Calculated properties

Ra2CmF8 (C2/m, #12) | r²SCAN | electron effective mass for density of states calculations: 4.6 m0 | 300 K effective density of conduction-band states NC: 2.5e+20 per cm³ | E_CBM(opposite spin) − E_CBM: 2.92 eV | hole mass: 8.9 m0 | density-of-states mass md* for holes: 6.4 m0 | Nv at 300 K: 4e+20 per cm³